## tetragonal Fr₅HF₄ (I4/m)
PBEsol results
orientationally averaged effective hole mass (harmonic average): 1.271 mₑ
shear modulus (VRH average): 9.53 GPa
VRH Young's modulus: 24.76 GPa
C11: 38.26 GPa
C12: 13.57 GPa